Computed values

SnP<sub>2</sub> in No. 113, temperature: 900, bands: hse06, carriers: holes, doping: 19 / AMSET without the carriers' screening of phonons (r2SCAN's bands fitted to HSE06's, with spin-orbit coupling) / hole POP scattering rate at 900 K (undoped crystal) 32.1 per ps / thermoelectric power from AMSET for 10¹⁹ holes/cm³ at 900 K 424 μV/K
Ag<sub>2</sub>ZnGeTe<sub>4</sub> in No. 82, temperature: 900, bands: hse06, carriers: holes, doping: 19 / AMSET without the carriers' screening of phonons (r2SCAN's bands fitted to HSE06's, with spin-orbit coupling) / hole POP scattering rate at 900 K (undoped crystal) 59.2 per ps / thermoelectric power from AMSET for 10¹⁹ holes/cm³ at 900 K 399 μV/K
PtSbAs in P213, temperature: 900, bands: hse06, carriers: holes, doping: 19 / AMSET without the carriers' screening of phonons (r2SCAN's bands fitted to HSE06's, with spin-orbit coupling) / hole POP scattering rate at 900 K (undoped crystal) 21.0 per ps / thermoelectric power from AMSET for 10¹⁹ holes/cm³ at 900 K 221 μV/K